Simulation summary

HSE03 run on Nb3MoAl2C2 in P3m1 finished: computed band gap = 0.00 eV
HSE06+D3 run on Mg2H2O3 in P-3m1, No. 164, ε = -3% along [11-20], all other strain components zero finished: lowest optical phonon at the zone centre (negative if imaginary) = 151.8 cm⁻¹
DFT (PBEsol) run on MnCoRhSn in Pmmm, No. 47 finished: lowest optical phonon at the zone centre (negative if imaginary) = 117.2 cm⁻¹
M11-L run on CsKNb2O6 in R3m, No. 160 finished: electron effective mass = 1.70 m_e
evGW@r²SCAN run on Ga2Sb2TeS3Se2 in P1, No. 1 finished: computed band gap = 2.46 eV
SCAN run on Cs2H2FCl3 in Fmm2, No. 42 finished: computed smallest direct gap = 5.429 eV
DFT (PBEsol) run on Ba2Al3Ge in P-6m2 finished: elastic constant C33 = 64.43 GPa, elastic constant C44 = 30.06 GPa, Drude plasma energy (mean over directions) = 3.072 eV, Drude plasma energy (in the basal plane) = 3.645 eV, Drude plasma energy (along c) = 1.318 eV, resistivity times mean free path, ρλ (mean over directions) = 22.58 10⁻¹⁶ Ω m²
MACE-MPA-0 (machine-learned potential) run on Ta4TiVN6 in P-6 finished: lowest optical phonon at the zone centre (negative if imaginary) = 72.44 cm⁻¹